crystal, symmetry, system, method, remark, result
reaction Ti(N(CH3)2)3(Cp)* → Ti(cyclo[CCHCHCHCH])(N(CH3)2)3* + H* on Al-terminated Al3Ti(110), -, -, rev-vdW-DF2, -, "TS C···H distance (bond cleavage) 1.39 Å; imaginary frequency of the transition state (magnitude, rigid slab) 660 cm⁻¹; Bader charge on the adsorbate in the transition state (net) -1.63 e; ΔZPE‡ (forward) -0.18 eV"
gaseous InBr2⁻, -, "singlet, anion of: indium dibromide", ωB97X-D3(BJ), -, Hirshfeld charge of the indium atom 0.01 e; per-atom Br Hirshfeld charge -0.51 e
Sn-O cleavage by aqueous HO2⁻ (O-O bond preserved) in a Sn(OH)3-OSn(OH)3 cluster representing SnO2, -, "3 further explicit waters, etchant at 1 mol/L, a path on which the metal first binds the new group", ωB97M-V/C-PCM//B3LYP-D4, "this method missed its lab check; includes the metal's uptake of water; the metal may hold too few waters; forms with a further bridge, which can be much lower, were left out", "G_rel of the product complex (25 °C, reference: infinitely separated reactants) -113.1 kJ mol⁻¹"
vacuum-separated Hf0.5Zr0.5O2 (101) slab containing 5 cation planes and constructed from the tetragonal structure (space group P42/nmc), -, "indexed on a 3.6 × 3.6 × 5.2 Å cell, Hf and Zr in alternate planes, with 4 × (O replaced by NH) on each face per 45 Å² cell", r2SCAN+rVV10, not checked against measurements; sensitive to the arrangement of H, average bond length d_avg in cation layer 1 counted from the side where the vacuum level is higher 2.216 Å; average bond length d_avg in cation layer 2 counted from the side where the vacuum level is higher 2.160 Å; average bond length d_avg in cation layer 3 counted from the side where the vacuum level is higher 2.147 Å; average bond length d_avg in cation layer 4 counted from the side where the vacuum level is higher 2.146 Å; average bond length d_avg in cation layer 5 counted from the side where the vacuum level is higher 2.138 Å
Cu substituting for Al at the coincidence interface of Al-terminated θ-CuAl2(001) with two sheets of graphene, -, "one antisite atom per 1.08 nm², matched at 3:20 surface cells, rotated by 15°, graphene strained by 3.5% and -0.4%", RPBE+D4, "not checked against measurements; an idealized interface, with no sites tried inside the graphene", solute segregation energy to the energetically preferred site from a substitutional site in bulk CuAl2 (negative if bound) -0.08 eV
"GaN in the flat-layer P6_3/mmc-type hexagonal structure (planarity imposed), 50% of cation sites occupied by Sc", -, "clamped to the wurtzite phase's (0001) plane at 0% biaxial strain, one quasi-random Ga24Sc24N48 cell", GGA-PBEsol, not checked against measurements, cell parameter a 3.380 Å; cell length c 4.684 Å
dimerized Si(100)-(2×1) with one terminal Si-H bond per dimer atom, -, "etch step (*Si)2(*SiH)SiF + HF(g) → (*Si)2SiF2 + *SiH2 (HF breaking the Si-Si dimer bond; doped with As; As in place of a subsurface Si, two bonds from the site), 1.18 nm² cell", HSE06-D3(BJ)//r2SCAN+rVV10, "a state is metallic, and so sensitive to the k-mesh; its electronic state is in doubt; its k-points omit Γ, so the gap may be too wide", "calculated E_gap (thin slab, incl. surface states, before reaction) 0.00 eV; calculated transition-state bandgap of the thin slab with surface states 0.00 eV"
vacuum-separated ZrO2 (001) slab containing 2 cation planes and constructed from the tetragonal structure (space group P42/nmc), -, "indexed on a 3.6 × 3.6 × 5.2 Å cell, bare", LDA on r2SCAN+rVV10 geometries, not checked against measurements, surface energy σ (mean of both faces) 1.5 J m-2; relative energy ΔE referenced to monoclinic P21/c bulk 1291.7 meV per cation; energy of the parent bulk crystal relative to the bulk monoclinic (P21/c) phase 54.7 meV per cation; absolute electrostatic potential energy difference between the vacuum regions on either side of the slab 0.00 eV
RuAl, "Pm-3m, no. 221", "N atoms randomly occupying interstitial sites, 6.1 per 100 lattice sites", r2SCAN on PBEsol geometries, -, approximate relative contribution of ruthenium to the PDOS at EF 98 %; approximate relative contribution of aluminum to the PDOS at EF 0.0 %; approximate relative contribution of nitrogen to the PDOS at EF 2 %
polar orthorhombic (Pca21) Hf0.5Zr0.5O2 with Co on 6.25% of the cation sites and compensating vacancies on 3.12% of the O sites, -, "stress-free, one quasi-random Hf15Zr15Co2O62 cell", HSE, not checked against measurements, mean high-frequency relative permittivity 4.49
GaN, -, "Cl incorporated on the N sublattice, charge +2, no free-carrier scattering, 1e20 defects/cm³, 300 K, relaxation-time approximation", HSE06 (partly with r2SCAN force constants) + T-matrix and Boltzmann transport, the same calculation in r2SCAN missed its lab check on dopants that give free carriers; the defect's scattering is probably a little low, frequency at which the cumulative κL reaches 50% of its total 2.0 THz; phonon mean free path Λ corresponding to a normalized cumulative thermal conductivity of 50% 1200 nm
gaseous CuH(P(CH3)3), -, -, ωB97X-D3(BJ), -, electric dipole moment 7.26 D
reaction of H3PO4 with Si(NH2)3–NHSi(CH3)3 (model compound for SiCN) that cleaves the Si–N linkage in aqueous solution, -, "3 further explicit waters, etchant at 1 mol/L, associative path", r2SCAN-D4/SMD//B3LYP-D4, this method missed its lab check, "ΔG(INT7) vs. separated reactants (adduct, 25 °C) -110.9 kJ mol⁻¹; Gibbs energy of the eighth transition state relative to the separated reactants (H transfer, 25 °C) -74.4 kJ/mol; Gibbs energy of the eighth intermediate relative to the separated reactants (adduct, 25 °C) -84.4 kJ/mol; Gibbs energy of the ninth transition state relative to the separated reactants (Si-N breaks, 25 °C) -64.7 kJ/mol; G_rel of the product complex (25 °C, reference: infinitely separated reactants) -128.7 kJ mol⁻¹"
bare Cu(111), -, "RuO4 adsorbed on a full inhibitor layer of diethyl sulfide (bound by Et2S → C4H9S* + ½ H2; 2.7 per nm²), 1.48 nm² cell", transition-state theory on optB88-vdW//r2SCAN+rVV10, "not checked against measurements; the inhibitors move aside, over an unknown barrier; with estimated vibrations", Arrhenius activation energy of molecular desorption at 250 °C 2.74 eV; log10 of the rate constant for non-dissociative desorption in s⁻¹ at 150 °C -15.6; log10 of the rate constant for non-dissociative desorption in s⁻¹ at 250 °C -9.4; log10 of the rate constant for non-dissociative desorption in s⁻¹ at 350 °C -5.1
Ge(001)-2×1 with H termination outside the reaction site and one C substituted for the first atom's dimer partner, -, "reaction Cl* + H* → HCl(g) (recombinative desorption) at neighbouring atoms of two dimers in one row (Ge-Cl and Ge-H), 2.56 nm² cell", r2SCAN+rVV10, -, "change in the reaction energy on including ZPE, with the products fully separated -0.07 eV"
"hydroxylated monoclinic HfO2(-111), with 2.3 terminal OH and 2.3 bridging OH per nm²", -, "reaction O-H* + GaEt3 → O-GaEt2* + C2H6 (first ligand exchange), 1.31 nm² cell", RPBE//r2SCAN+rVV10, r2SCAN+rVV10 missed its lab check on barriers; a higher saddle may lie on the way; includes a rearrangement after desorption; other bonds change too, effective energy barrier including the desorption step (largest climb from any state to any later state) 0.92 eV